First-principles data

| compound | case | theory | remark | out-of-plane strain ε33 at the film's midplane (reference: bulk at the same in-plane lattice) [%] | average out-of-plane polar cation–anion displacement in the bulk [Å] |
|---|---|---|---|---|---|
| a shorted capacitor of tetragonal (P4mm) BaTiO3 (001) on SrO-ended SrRuO3(001) and under Pd(001) | 17 cation planes thick, ending in TiO2, cubic perovskite SrRuO3 and fcc Pd strained to fit the film, abrupt single-domain model, polarized away from the top interface | r2SCAN+rVV10 | not checked against measurements | -0.2 | 0.14 |